1. monolayer CuLaP2Se6 with a CuInP2S6-type structure, relaxed from a polar start, dipole up: HSE06 on r²SCAN+rVV10 geometries (remark: not checked against measurements; another form is lower than the polar one) calculated band gap 2.47 eV
2. a free-standing (-111) film of 6 cation layers cut from monoclinic (P21/c) Hf0.5Zr0.5O2, Hf and Zr in alternate planes, bare, doped with 1 Ba for Hf and 1 O vacancy per 44 Å² cell, dopants in the second cation layer: LDA on r²SCAN+rVV10 geometries (remark: not checked against measurements) solution energy (taking up rock-salt BaO and giving off monoclinic HfO2) 1.305 eV per Ba, change on doping in the vacuum-level step (face near the dopants minus far face) -0.54 eV
3. La,Cl-codoped monoclinic ZrO2 (P21/c) with La on 6.25% of cation sites and Cl on 3.12% of anion sites, fully relaxed, single Zr30La2O62Cl2 SQS: GGA-PBEsol (remark: not checked against measurements) energy relative to the polar Pca21 phase -46.7 meV per formula unit
4. B4 ZnO, zinc–oxygen divacancy, spin-polarized, total moment 1 μB at charge state +1 and 0 μB at charge state 0: HISS (remark: this method missed its lab check) transition level above valence band (+1/0) 0.96 eV, transition level below conduction band (+1/0) 2.50 eV
5. single Ru adatom at a type-A step edge (square microfacet) of Ru(0001) with every third edge atom replaced by Mn: GGA-PBEsol (remark: the added element's arrangement is assumed) energy at the step's foot relative to the terrace -1.185 eV
6. wurtzite GaN (No. 186), substitutional Sc on the Ga site complexed with substitutional Cd on the Ga site, charge 0, spin 1/2, about Cs symmetry, nucleus: N with 2 Ga at 1.89 Å, 1 Sc at 2.04 Å and 1 Cd at 2.14 Å, 3.49 Å from the atom with the most spin: r²SCAN on HSE06 geometries (remark: in a test radical the isotropic part was over 25% off the all-electron value) isotropic ¹⁴N hyperfine coupling a 2.44 MHz, axial ¹⁴N hyperfine coupling b (A∥ = a + 2b) 3.04 MHz
7. free sheet of graphene, one impact of a neutral 15 eV Ar atom, incident along the normal, aimed at a point 0.1 Å from the highest C atom, on a line that passes 0.10 Å from C at the top and 1.36 Å from C at the top, slab at 0 K, depths below the host's highest atom, negative above it: r²SCAN molecular dynamics (remark: one trajectory, not a mean) distance from the projectile to its nearest atom (at 1.3 fs) 3.44 Å, distance from the projectile to its nearest atom (at 8.9 fs) 2.80 Å, distance from the projectile to its nearest atom (at 16.8 fs) 2.18 Å, distance from the projectile to its nearest atom (at 28.6 fs) 1.79 Å, distance from the projectile to its nearest atom (at 70.2 fs) 3.05 Å, distance from the projectile to its nearest atom (at 98.8 fs) 3.51 Å
8. clean m-HfO2(001), C atom (bonded to 2 H and C, and to O of the surface) of intact adsorbed C2H4, surface coverage 0.95 nm⁻²: r²SCAN on r²SCAN+rVV10 geometries (remark: the surface is metastable, as it has a lower form; a bond of the surface opens) Bader charge of C (ground state) 0.46 e, Bader charge of C (with the core hole, counting its charge) -0.56 e, adsorbate's gain of Bader electrons with the core hole (which overstates the charge transfer) 0.65